Simulation summary

We ran r2SCAN+rVV10 on the etch step (*O)3SiCl + H2O(g) → (*O)3Si(OH) + HCl(g) (H2O replacing Cl) on low-cristobalite SiO₂(101) with 4.9 Cl per nm² (1.63 nm² cell) and found that its equilibrium length of the newly formed Si-O bond in the optimized product structure is 1.61 Å.
We ran r2SCAN+rVV10 on the etch step (*Si)3SiH + H2O(g) + H2O(g) → (*Si)2SiH(OH) + *SiH + H2O(g) (H2O breaking the Si-Si back bond, with a second H2O as the proton's relay) on Si(111) with a full layer of H, one on each top Si atom (1.15 nm² cell) and found that its equilibrium length of the newly formed Si-O bond in the optimized product structure is 1.67 Å and its equilibrium length of the newly formed Si-H bond in the optimized product structure is 1.50 Å.
We ran r2SCAN+rVV10 on the reaction SiMe2(NMe2)2 → SiMe2(NMe2)* + NMe2* (dissociative adsorption) on bare monoclinic HfO2(-111) (1.31 nm² cell) and found that its Si-O internuclear distance across the new bond in the optimized product structure is 1.65 Å and its N-Hf internuclear distance across the new bond in the optimized product structure is 2.12 Å.
When the reaction O-H* + Si2H6 → O-SiH2(SiH3)* + H2 on amorphous Al₂O₃ with 7.2 OH/nm² (1.11 nm² cell) is calculated with r2SCAN+rVV10 (remark: includes a surface proton's move; one patch of a glass that a learned potential made; the slab has a lower form), the length of the Si-O bond created by the reaction, measured in the product is 1.68 Å.